Computed values

formula & case & functional & remark & VBM of the upper half of the slab vs. vacuum [eV] & vacuum-referenced CBM projected on the upper half of the slab [eV] \\
\hline
Si$_{0.5}$Ge$_{0.5}$(100)-(2×1) with one H per dimer atom, after substituting I for 6.5 H per nm² & 1.23 nm² slab cell & r2SCAN+rVV10 & one random arrangement of the alloy; this method missed its lab check on level shifts & -5.56 & -4.38 \\
Si(100) 2×1 with both atoms of every dimer bearing one H, after 1.7 HF per nm² have adsorbed & 1.18 nm² slab cell & r2SCAN+rVV10 & a rebuilt layer, which a real surface needn't reach; this method missed its lab check on level shifts & -5.42 & -3.95 \\
initially clean β-Si$_3$N$_4$(10-10) surface after adsorption of 2.3 HF molecules per nm² & 1.32 nm² slab cell & HSE06//r2SCAN+rVV10 & a rebuilt layer, which a real surface needn't reach & -6.39 & -2.46 \\
rearranged F-containing amorphous HfO$_2$ after adsorption of 1.7 HF/nm² & 1.20 nm² slab cell & HSE06//r2SCAN+rVV10 & a rebuilt layer, which a real surface needn't reach; one patch of a glass that a learned potential made & -7.77 & -2.31 \\